When an O atom (bonded to 2 Ga and 1 Zn; 2.35 Å from the defect) at an O vacancy holding two H (charge +2; as one H on metal and a hydroxyl; the missing O was bonded to 2 In and 1 Ga; nearest metals Ga at 1.8 Å, In at 2.3 Å, In at 2.4 Å, Ga at 3.2 Å and In at 3.4 Å) in low-density a-InGaZnO4 model with ρ = 5.24 g·cm⁻³ is calculated with r2SCAN (remark: such values missed their lab check; a learned potential made the glass), the quadrupole coupling C_Q of ¹⁷O is 5.08 MHz and the field-gradient asymmetry η is 0.70.
We ran LAK on r2SCAN geometries on an O atom (bonded to 2 In, 1 Ga and 1 Zn; 2.99 Å from the defect) at an O vacancy holding one H (charge -1; as H on metal; the missing O was bonded to 2 In and 1 Ga; nearest metals In at 2.0 Å, In at 2.3 Å, Ga at 2.4 Å, Ga at 3.0 Å and Zn at 3.5 Å) in amorphous In-Ga-Zn oxide (In:Ga:Zn = 3:1:2) (remark: such values missed their lab check; a learned potential made the glass; metals trap two of the electrons, and in HSE06 such forms are almost never as stable as charge +1) and found that its quadrupole coupling C_Q of ¹⁷O is 3.18 MHz.
When an O atom (bonded to 4 In at 2.12 to 2.30 Å) in amorphous In-Ga-O with In:Ga = 2:1 (non-defective cell, melt-quench realization 2) is calculated with HSE06 on r2SCAN geometries (remark: such values missed their lab check; a learned potential made the glass), the quadrupole coupling C_Q of ¹⁷O is -2.11 MHz.
We ran LAK on r2SCAN geometries on an O atom (bonded to 1 Ga and 2 Zn; 3.43 Å from the defect) at an O vacancy holding one H (charge -1; as H on metal; the missing O was bonded to 2 In and 2 Zn; nearest metals In at 1.7 Å, Zn at 1.9 Å, Zn at 2.0 Å, Zn at 2.6 Å and Zn at 3.3 Å) in non-crystalline In–Ga–Zn oxide with [In]:[Ga]:[Zn] = 1:1:2 (remark: such values missed their lab check; a learned potential made the glass; it may ionize in a larger cell; metals trap two of the electrons, and in HSE06 such forms are almost never as stable as charge +1; includes a lasting rearrangement of the glass) and found that its quadrupole coupling C_Q of ¹⁷O is 3.92 MHz.
When an O atom (bonded to 2 In and 2 Ga; 3.05 Å from the defect) at an O vacancy holding two H (charge +2; as one H on metal and a hydroxyl; the missing O was bonded to 1 In and 2 Ga; nearest metals Ga at 2.0 Å, In at 2.0 Å, Ga at 2.5 Å, Zn at 3.5 Å and Ga at 3.5 Å) in non-crystalline In–Ga–Zn oxide with [In]:[Ga]:[Zn] = 2:3:1 is calculated with LAK on r2SCAN geometries (remark: such values missed their lab check; a learned potential made the glass), the quadrupole coupling C_Q of ¹⁷O is 2.52 MHz.
When an O atom (bonded to 2 In and 1 Ga; 3.04 Å from the defect) at interstitial H (charge -1; as H on metal; nearest metals In at 1.9 Å, In at 2.3 Å, In at 2.9 Å, Ga at 3.1 Å and Ga at 3.4 Å) in non-crystalline In–Ga–Zn oxide with [In]:[Ga]:[Zn] = 10:1:1 is calculated with HSE06 on r2SCAN geometries (remark: such values missed their lab check; a learned potential made the glass; usually not the lowest form at this charge), the quadrupole coupling C_Q of ¹⁷O is 5.17 MHz.
When an O atom (bonded to 3 In and 1 Zn; 3.35 Å from the defect) at an O vacancy (charge 0; the missing O was bonded to 2 In, 1 Ga and 1 Zn; nearest metals Zn at 1.4 Å, In at 2.3 Å, In at 2.4 Å, Ga at 2.4 Å and Zn at 3.5 Å) in non-crystalline In–Ga–Zn oxide with [In]:[Ga]:[Zn] = 2:1:1 is calculated with HSE06 on r2SCAN geometries (remark: such values missed their lab check; a learned potential made the glass; it may ionize in a larger cell; the sign means little, as η is near 1), the quadrupole coupling C_Q of ¹⁷O is 2.70 MHz.
When an O atom (bonded to 4 In; 3.64 Å from the defect) at interstitial H (charge +1; as a hydroxyl; nearest metals In at 2.5 Å, In at 2.5 Å, In at 2.6 Å, In at 2.7 Å and In at 2.8 Å) in amorphous form of In2O3 is calculated with r2SCAN (remark: such values missed their lab check; a learned potential made the glass), the quadrupole coupling C_Q of ¹⁷O is -3.15 MHz and the field-gradient asymmetry η is 0.59.
When an O atom (bonded to 1 In and 2 Ga; 2.66 Å from the defect) at interstitial H (charge +1; as a hydroxyl; nearest metals Ga at 2.4 Å, Ga at 2.5 Å, Ga at 2.5 Å, Ga at 2.7 Å and In at 3.2 Å) in amorphous In-Ga-Zn oxide (In:Ga:Zn = 1:3:2) is calculated with HSE06 on r2SCAN geometries (remark: such values missed their lab check; a learned potential made the glass), the quadrupole coupling C_Q of ¹⁷O is 5.60 MHz.
We ran r2SCAN on an O atom (bonded to 1 Ga and 2 Zn; 3.50 Å from the defect) at an O vacancy (charge +2; the missing O was bonded to 1 In and 3 Zn; nearest metals Zn at 1.9 Å, Zn at 2.1 Å, In at 2.2 Å, Zn at 2.5 Å and Zn at 3.6 Å) in non-crystalline In–Ga–Zn oxide with [In]:[Ga]:[Zn] = 1:1:4 (remark: such values missed their lab check; a learned potential made the glass) and found that its quadrupole coupling C_Q of ¹⁷O is 4.40 MHz and its field-gradient asymmetry η is 0.19.
We ran LAK on r2SCAN geometries on an O atom (bonded to 1 In, 1 Ga and 1 Zn; 3.88 Å from the defect) at interstitial H (charge +1; as a hydroxyl; nearest metals In at 2.5 Å, In at 2.7 Å, In at 2.7 Å, In at 2.7 Å and Zn at 2.7 Å) in amorphous In-Ga-Zn oxide (In:Ga:Zn = 2:2:1) (remark: such values missed their lab check; a learned potential made the glass; includes a lasting rearrangement of the glass) and found that its quadrupole coupling C_Q of ¹⁷O is 4.28 MHz.
We ran LAK on r2SCAN geometries on an O atom (bonded to 2 Ga and 2 Zn at 1.87 to 2.45 Å) in amorphous Ga-Zn-O with Ga:Zn = 1:2 (non-defective cell, melt-quench realization 1) (remark: such values missed their lab check; a learned potential made the glass) and found that its quadrupole coupling C_Q of ¹⁷O is -2.16 MHz.
We ran r2SCAN on an O atom (bonded to 1 In and 3 Zn; 2.94 Å from the defect) at an O vacancy holding one H (charge -1; as H on metal; the missing O was bonded to 1 Ga and 3 Zn; nearest metals Zn at 1.4 Å, Zn at 1.4 Å, Zn at 1.6 Å, Zn at 3.4 Å and Zn at 3.4 Å) in non-crystalline In–Ga–Zn oxide with [In]:[Ga]:[Zn] = 1:3:6 (remark: such values missed their lab check; a learned potential made the glass; metals trap two of the electrons, and in HSE06 such forms are almost never as stable as charge +1) and found that its quadrupole coupling C_Q of ¹⁷O is -1.76 MHz and its field-gradient asymmetry η is 0.79.
When an O atom (bonded to 3 In and 1 Ga at 2.00 to 2.22 Å) in amorphous In-Ga-O with In:Ga = 3:1 (non-defective cell, melt-quench realization 4) is calculated with HSE06 on r2SCAN geometries (remark: such values missed their lab check; a learned potential made the glass), the quadrupole coupling C_Q of ¹⁷O is 3.11 MHz.
We ran r2SCAN on an O atom (bonded to 1 In and 2 Ga; 2.42 Å from the defect) at interstitial H (charge -1; as H on metal; nearest metals Zn at 1.6 Å, In at 2.2 Å, Ga at 2.2 Å, Ga at 3.3 Å and Zn at 3.6 Å) in non-crystalline In–Ga–Zn oxide with [In]:[Ga]:[Zn] = 1:2:1 (remark: such values missed their lab check; a learned potential made the glass; usually not the lowest form at this charge; includes a lasting rearrangement of the glass) and found that its quadrupole coupling C_Q of ¹⁷O is 4.35 MHz and its field-gradient asymmetry η is 0.87.
When an O atom (bonded to 2 In and 1 Zn; 2.96 Å from the defect) at interstitial H (charge -1; as H on metal; nearest metals In at 1.8 Å, Zn at 2.3 Å, Zn at 2.6 Å, Zn at 2.7 Å and In at 3.2 Å) in amorphous In-Zn-O with In:Zn = 1:1 is calculated with HSE06 on r2SCAN geometries (remark: such values missed their lab check; a learned potential made the glass; usually not the lowest form at this charge), the quadrupole coupling C_Q of ¹⁷O is 2.82 MHz.
When an O atom (bonded to 2 In and 1 Ga; 3.28 Å from the defect) at interstitial H (charge -1; as H on metal; nearest metals In at 1.8 Å, Ga at 2.7 Å, In at 2.8 Å, Ga at 2.9 Å and Ga at 3.1 Å) in amorphous In-Ga oxide (In:Ga = 1:1) is calculated with LAK on r2SCAN geometries (remark: such values missed their lab check; a learned potential made the glass; usually not the lowest form at this charge), the quadrupole coupling C_Q of ¹⁷O is 5.28 MHz.
When an O atom (bonded to 3 Ga; 2.68 Å from the defect) at interstitial H (charge -1; as H on metal; nearest metals Ga at 1.7 Å, Ga at 1.8 Å, Ga at 3.2 Å, Ga at 3.3 Å and Ga at 3.6 Å) in amorphous Ga-Zn oxide (Ga:Zn = 2:1) is calculated with LAK on r2SCAN geometries (remark: such values missed their lab check; a learned potential made the glass; usually not the lowest form at this charge; includes a lasting rearrangement of the glass), the quadrupole coupling C_Q of ¹⁷O is 5.61 MHz.
When an O atom (bonded to 2 In, 1 Ga and 1 Zn; 3.44 Å from the defect) at an O vacancy (charge +2; the missing O was bonded to 2 In and 1 Zn; nearest metals Zn at 2.0 Å, In at 2.4 Å, In at 2.6 Å, In at 3.1 Å and Zn at 3.1 Å) in amorphous In-Ga-Zn oxide (In:Ga:Zn = 4:2:3) is calculated with r2SCAN (remark: such values missed their lab check; a learned potential made the glass), the quadrupole coupling C_Q of ¹⁷O is -2.63 MHz and the field-gradient asymmetry η is 0.24.
When an O atom (bonded to 2 In and 2 Ga; 3.49 Å from the defect) at an O vacancy (charge 0; the missing O was bonded to 3 In; nearest metals In at 1.9 Å, In at 1.9 Å, In at 2.0 Å, Ga at 3.5 Å and In at 3.8 Å) in amorphous In-Ga-Zn oxide (In:Ga:Zn = 3:1:1) is calculated with r2SCAN (remark: such values missed their lab check; a learned potential made the glass), the quadrupole coupling C_Q of ¹⁷O is 4.21 MHz and the field-gradient asymmetry η is 0.58.
When an O atom (bonded to 3 In; 3.58 Å from the defect) at an O vacancy (charge +2; the missing O was bonded to 4 In; nearest metals In at 2.1 Å, In at 2.2 Å, In at 2.4 Å, In at 2.8 Å and In at 3.6 Å) in amorphous In-Zn-O with In:Zn = 5:1 is calculated with LAK on r2SCAN geometries (remark: such values missed their lab check; a learned potential made the glass), the quadrupole coupling C_Q of ¹⁷O is 3.13 MHz.
We ran HSE06 on r2SCAN geometries on an O atom (of a hydroxyl; neighbours Zn at 2.09 Å (which has 4 O), Zn at 2.10 Å (4 O), In at 2.21 Å (5 O); H at 0.983 Å; 0.98 Å from the defect) at an O vacancy holding two H (charge +2; as one H on metal and a hydroxyl; the missing O was bonded to 3 In and 1 Ga; nearest metals Ga at 1.8 Å, In at 2.3 Å, In at 2.3 Å, In at 2.3 Å and In at 3.5 Å) in non-crystalline In–Ga–Zn oxide with [In]:[Ga]:[Zn] = 5:1:3 (remark: such values missed their lab check; a learned potential made the glass) and found that its quadrupole coupling C_Q of ¹⁷O is -5.25 MHz and its field-gradient asymmetry η is 0.73.
We ran r2SCAN on an O atom (bonded to 3 In; 3.57 Å from the defect) at interstitial H (charge -1; as H on metal; nearest metals In at 1.8 Å, In at 1.9 Å, Zn at 3.1 Å, In at 3.3 Å and Ga at 3.3 Å) in non-crystalline In–Ga–Zn oxide with [In]:[Ga]:[Zn] = 4:1:1 (remark: such values missed their lab check; a learned potential made the glass; usually not the lowest form at this charge) and found that its quadrupole coupling C_Q of ¹⁷O is 4.99 MHz and its field-gradient asymmetry η is 0.54.